Calculated properties

| crystal | symmetry | case | theory | volume [Å³ per atom] |
|---|---|---|---|---|
| orthorhombic MoTiW2Se8 | Pmm2 | 1 GPa | PBE+D3(BJ) | 19.7 |
| Li5NbO5 | C2/m | - | vdW-DF-cx | 9.9 |